DFT results

| Crystal | System | Functional | Remark | Result |
|---|---|---|---|---|
| clean TiN(100) | tricarbonyl(cycloheptatriene)molybdenum adsorbed on a full inhibitor layer of butylphosphonic acid (bound by BuPO3H2 → PC4H10O3* + ½ H2; 5.6 per nm²), 10 Pa gas pressure, 1.78 nm² cell | transition-state theory on optB88-vdW//r2SCAN+rVV10 | not checked against measurements; with estimated vibrations | log₁₀ of the equilibrium fractional surface coverage of the undissociated molecule at 250 °C, reactions excluded -9.4 |
| amorphous Si3N4 with 4.3 NH2 and 4.3 NH per 100 Å² of surface | WF6 adsorbed on a full inhibitor layer of acetylacetone (enol) (bound by Hacac + NH2* → C5H7O2* + NH3; 3.4 per nm²), less one molecule per cell,, 10 Pa gas pressure, 1.16 nm² cell | transition-state theory on HSE06-D3(BJ)//r2SCAN+rVV10 | not checked against measurements; one patch of a glass that a learned potential made; the slab has a lower form; with estimated vibrations | log₁₀ of the equilibrium fractional surface coverage of the undissociated molecule at 400 °C, reactions excluded -9.4 |
| clean (0001) surface of ruthenium | tetrakis(dimethylamido)hafnium adsorbed on a full inhibitor layer of thiophene (bound by thiophene → C4H4S*; 2.5 per nm²), 10 Pa gas pressure, 1.57 nm² cell | transition-state theory on r2SCAN+rVV10 | not checked against measurements; with estimated vibrations | log₁₀ of the equilibrium fractional surface coverage of the undissociated molecule at 250 °C, reactions excluded -8.7 |
| amorphous Ta2O5 with 4.7 OH/nm² | tetrakis(tert-butoxo)hafnium adsorbed, 10 Pa gas pressure, 1.27 nm² cell | transition-state theory on rev-vdW-DF2//r2SCAN+rVV10 | not checked against measurements; crowded by its periodic images; one patch of a glass that a learned potential made; the slab has a lower form | log₁₀ of the equilibrium fractional surface coverage of the undissociated molecule at 250 °C, reactions excluded -0.2 |
| methylated amorphous SiO2 with 2.8 × 10¹⁴ Si-CH3/cm² and 1.4 × 10¹⁴ OH/cm² (SiOCH model) | RuO4 adsorbed on a full inhibitor layer of (dimethylamino)dimethyl(octyl)silane (bound by SiMe2(nOct)(NMe2) + H* → SiC10H23* + C2H7N; 0.7 per nm²), 10 Pa gas pressure, 1.45 nm² cell | transition-state theory on optB88-vdW//r2SCAN+rVV10 | not checked against measurements; one patch of a glass that a learned potential made; the slab may have a lower form; with estimated vibrations | log₁₀ of the equilibrium fractional surface coverage of the undissociated molecule at 250 °C, reactions excluded -7.3 |
| bare W(110) | MoCl5 adsorbed on a full inhibitor layer of benzotriazole (bound by benzotriazole → C6H5N3*; 2.0 per nm²), 1.48 nm² cell, gas at 10 Pa | transition-state theory on r2SCAN+rVV10 | not checked against measurements; with estimated vibrations | log₁₀ of the equilibrium fractional surface coverage of the undissociated molecule at 400 °C, reactions excluded 0.0 |
| unpassivated (010)-oriented NiSi (Pnma axes, with b the smallest lattice constant) | tricarbonyl(trimethylenemethane)ruthenium adsorbed on a full inhibitor layer of aniline (bound by aniline → C6H6N* + H*; 2.7 per nm²), less one molecule per cell,, 10 Pa gas pressure, 1.13 nm² cell | transition-state theory on optB88-vdW//r2SCAN+rVV10 | not checked against measurements; the slab has a lower form; with estimated vibrations | log₁₀ of the equilibrium fractional surface coverage of the undissociated molecule at 250 °C, reactions excluded -4.7 |
| bare Si0.5Ge0.5(100), with buckled dimers (p(2×2)) | SiH4 adsorbed, 1.22 nm² cell, gas at 10 Pa | transition-state theory on optB88-vdW//r2SCAN+rVV10 | not checked against measurements; one random arrangement of the alloy | log₁₀ of the equilibrium fractional surface coverage of the undissociated molecule at 250 °C, reactions excluded -7.4 |
| amorphous Al2O3 bearing 7.2 fluorine atoms per square nanometer | (dimethylamino)trimethylsilane adsorbed, 10 Pa gas pressure, 1.11 nm² cell | transition-state theory on HSE06-D3(BJ)//r2SCAN+rVV10 | not checked against measurements; one patch of a glass that a learned potential made; the slab has a lower form | log₁₀ of the equilibrium fractional surface coverage of the undissociated molecule at 250 °C, reactions excluded 0.0 |
| amorphous HfO2 with 6.7 OH/nm² | methoxo(methyl)bis(methylcyclopentadienyl)hafnium adsorbed on a full inhibitor layer of aniline (bound by aniline + OH* → C6H6N* + H2O; 4.2 per nm²), less one molecule per cell,, 10 Pa gas pressure, 1.19 nm² cell | transition-state theory on ωB97M-V//r2SCAN+rVV10 | not checked against measurements; one patch of a glass that a learned potential made; with estimated vibrations | log₁₀ of the equilibrium fractional surface coverage of the undissociated molecule at 250 °C, reactions excluded -5.0 |
| clean (110) surface of molybdenum | trimethylindium adsorbed on a full inhibitor layer of aniline (bound by aniline → C6H6N* + ½ H2; 2.6 per nm²), 10 Pa gas pressure, 1.54 nm² cell | transition-state theory on optB88-vdW//r2SCAN+rVV10 | not checked against measurements; its electronic state is in doubt; with estimated vibrations | log₁₀ of the equilibrium fractional surface coverage of the undissociated molecule at 250 °C, reactions excluded -5.1 |
| native copper oxide modeled as Cu2O(100) with 5.6 bridging OH nm⁻² | (benzene)(1,3-cyclohexadiene)ruthenium adsorbed, 10 Pa gas pressure, 1.43 nm² cell | transition-state theory on HSE06-D3(BJ)//r2SCAN+rVV10 | not checked against measurements | log₁₀ of the equilibrium fractional surface coverage of the undissociated molecule at 250 °C, reactions excluded -4.1 |
| amorphous WO3 surface bearing 4.1 OH groups per square nanometer, a model of the native oxide on W metal | HfCl4 adsorbed on a full inhibitor layer of bis(dimethylamino)dimethylsilane (bound by SiMe2(NMe2)2 + 2 H* → SiC4H13N* + C2H7N; 2.0 per nm²), 10 Pa gas pressure, 1.46 nm² cell | transition-state theory on rev-vdW-DF2//r2SCAN+rVV10 | not checked against measurements; one patch of a glass that a learned potential made; other bonds change too; with estimated vibrations | log₁₀ of the equilibrium fractional surface coverage of the undissociated molecule at 250 °C, reactions excluded -3.1 |
| clean (111) surface of copper | tricarbonyl(trimethylenemethane)ruthenium adsorbed on a full inhibitor layer of pivalic acid (bound by tBuCOOH → C5H9O2* + ½ H2; 3.4 per nm²), less one molecule per cell,, 10 Pa gas pressure, 1.48 nm² cell | transition-state theory on r2SCAN+rVV10 | not checked against measurements; the inhibitors move aside, over an unknown barrier; with estimated vibrations | log₁₀ of the equilibrium fractional surface coverage of the undissociated molecule at 250 °C, reactions excluded -1.9 |
| amorphous TiO2 with 4.1 OH/nm² | aniline adsorbed, 10 Pa gas pressure, 1.46 nm² cell | transition-state theory on r2SCAN+rVV10 | not checked against measurements; one patch of a glass that a learned potential made | log₁₀ of the equilibrium fractional surface coverage of the undissociated molecule at 250 °C, reactions excluded -2.2 |
| hydroxylated m-ZrO2(-111) with 4.5 bridging OH/nm² | MoOCl4 adsorbed, 10 Pa gas pressure, 1.33 nm² cell | transition-state theory on optB88-vdW//r2SCAN+rVV10 | not checked against measurements; includes a rearrangement of the surface | log₁₀ of the equilibrium fractional surface coverage of the undissociated molecule at 250 °C, reactions excluded 0.0 |